Computed values

| Crystal | Space group | Case | Theory | Surface energy [J/m2] |
|---|---|---|---|---|
| NNbTa (001) | P2$_{1}$/m, No. 11 | t$_{film}$ = 10.8 Å | DFT-PBEsol | 3.22 |